DFT results

Formula	Space group	Case	Theory	Result
Ag2HgSiSe3Te	Cm	+1.5% biaxial strain in the (001) plane	LDA	D(E) averaged from about 0.2 eV below to about 0.2 eV above EF 0.065 states/eV per atom; total energy per atom referenced to zero strain 1.549 meV/atom; average in-plane stress (σxx + σyy)/2 (tensile > 0) 0.631 GPa
InGa2AsSb2	P3m1	-1.2% biaxial strain in the (0001) plane	MS2	D(E) averaged from about 0.2 eV below to about 0.2 eV above EF 0.067 states/eV per atom